Calculated properties

- cubic NaCaCdAs [F-43m]: HSE06 hybrid DFT (remark: doubtful: the k-points may have missed a band edge, or a crossing of bands) calculated band gap 0.21 eV
- orthorhombic Ca$_4$OS$_3$ [Pmn2$_1$], +2.4% shear strain between [100] and [010]: DFT (PBEsol) energy relative to the unstrained cell 0.088 meV/atom, shear stress 0.045 GPa
- tetragonal ordered KMg$_{0.5}$Cd$_{0.5}$P [P-4m2], on the lattice of K2MgCdAs2: r²SCANh calculated smallest direct gap 1.704 eV
- trigonal AgInRuH$_6$ [P312]: HSE06 hybrid DFT formation energy 0.05 eV per atom
- trigonal PdAuNiSn$_2$ [P3m1]: WC density of states within about 0.2 eV of the Fermi level 0.415 states/eV per atom
- orthorhombic ordered Mo$_{0.25}$W$_{0.75}$ [Immm], +2% biaxial strain in the (010) plane: r2SCAN meta-GGA lowest optical phonon at the zone centre (negative if imaginary) 114.3 cm⁻¹
- rhombohedral CaCuF$_6$ [R-3], +0.8% biaxial strain in the (0001) plane: r2SCAN meta-GGA (remark: without LO-TO splitting) highest zone-center phonon frequency 570 cm⁻¹
- orthorhombic Ti$_2$VAlN$_2$ [Imm2]: DFT (PBEsol) volume 11.6 Å³ per atom
- orthorhombic ordered W$_{0.75}$Mo$_{1.25}$Ta [Imm2]: PET-OMAD-S (machine-learned potential) shear modulus (Hill average) 80.52 GPa, Young's modulus (Hill average) 217.4 GPa, highest zone-centre vibration of the computed cell 231.2 cm⁻¹, energy of mixing from WMo3 and WTa3 in the Fm-3m structure -87.41 meV/atom, Poisson's ratio (Hill average) 0.350, longitudinal speed of sound in a polycrystal 4.811 km/s
- WIrNiSi3 [Pmm2]: HISS volume 14.9 Å³ per atom
- tetragonal Sc$_4$HfAg [P4/mmm]: rev-vdW-DF2 (remark: doubtful: it includes the strain energy of another functional's geometry) formation energy -0.06 eV per atom
- triclinic Au$_2$In$_7$Sn [P1]: HSE06 hybrid DFT formation energy -0.12 eV per atom
- orthorhombic Ba$_3$MgO$_4$ [Cmmm]: MACE-MPA-0 (machine-learned potential) (remark: without LO-TO splitting) highest zone-center phonon frequency 427 cm⁻¹
- Ti2Sn [P63/mmc], +3% biaxial strain in the (0001) plane: r2SCAN meta-GGA lattice constant a 4.871 Å, lattice constant c 5.567 Å, density 6.224 g/cm³, mean distance to the nearest neighbour 2.784 Å, shortest distance from Ti to its first shell of neighbours 2.784 Å, longest distance from Ti to its first shell of neighbours 3.138 Å [lab value: unstrained Ti2Sn (hP6, P63/mmc): a = 4.65 Å]
- MgAg2SnSe4 [I-4]: PET-OMat-S (machine-learned potential) formation energy -0.50 eV per atom
- monoclinic Na$_3$Ag$_2$AuF$_6$ [C2/m], -1.6% biaxial strain in the (001) plane: r²SCANh calculated smallest direct gap 3.156 eV
- tetragonal ordered Ta$_{0.5}$Nb$_{0.5}$Co$_2$Al$_3$ [I4/mmm]: PET-OMat-S (machine-learned potential) formation energy -0.49 eV per atom
- orthorhombic PtCu$_2$Al [Pmm2]: r2SCAN meta-GGA volume 13.0 Å³ per atom
- cubic BaThF$_6$ [Fm-3m]: r2SCAN meta-GGA lowest optical phonon at the zone centre (negative if imaginary) 27.56 cm⁻¹, mean electronic relative permittivity 1.790, long-wavelength refractive index (mean over directions) 1.338, birefringence (extraordinary less ordinary index) 0.000
- AuCuIn2O4 [P-6m2]: r2SCAN meta-GGA mean electron effective mass 0.46 electron masses
- monoclinic ordered GaTeBr$_{0.5}$I$_{0.5}$ [Cm]: optPBE-vdW lowest optical phonon at the zone centre (negative if imaginary) 30.85 cm⁻¹
- rhombohedral Tl$_2$FBr [R-3m]: DFT (PBEsol) formation energy -1.24 eV per atom
- rhombohedral VPbO$_2$ [R-3m], +2% uniaxial strain along [11-20], other dimensions held: r2SCAN meta-GGA (remark: doubtful: the cells may be in different spin or electronic states, so their differences needn't come from the stated change) lowest optical phonon at the zone centre (negative if imaginary) -497.1 cm⁻¹
- tetragonal Y$_2$LuInO [P4/mmm]: DFT (PBEsol) density of states within about 0.2 eV of the Fermi level 0.589 states/eV per atom, shear modulus (Hill average) 53.54 GPa, Young's modulus (Hill average) 134.1 GPa, elastic constant C11 161.8 GPa, elastic constant C12 38.96 GPa, elastic constant C13 59.59 GPa
- tetragonal BaPb$_2$MgO [P4/mmm]: r2SCAN meta-GGA (remark: without LO-TO splitting) highest zone-center phonon frequency 330 cm⁻¹
- ScRhAu4 [C2/m]: HSE06 hybrid DFT density of states within about 0.2 eV of the Fermi level 0.395 states/eV per atom
- orthorhombic Ta$_2$O$_5$ (tantala) [Pmmn], -3% biaxial strain in the (001) plane: HSE06 hybrid DFT calculated band gap 4.35 eV [lab value: unstrained Ta2O5 (phase not stated): band gap 3.9 eV]
- In2As2STe5 [R3m]: DFT-LDA volume 26.8 Å³ per atom
- cubic TiCu$_3$S$_4$ [P-43m]: HSE06 hybrid DFT lowest optical phonon at the zone centre (negative if imaginary) 70.54 cm⁻¹
- orthorhombic LaCo$_2$SbAs [Fmm2]: SevenNet-0 (machine-learned potential) volume 19.1 Å³ per atom
- trigonal ZnS (zinc sulphide) [P3m1], -2% biaxial strain in the (11-20) plane: r2SCAN meta-GGA strain normal to the (11-20) plane 1.690 %
- tetragonal ordered Hf$_{0.5}$Zr$_{1.5}$Ag [P4mm]: r2SCAN meta-GGA volume 21.1 Å³ per atom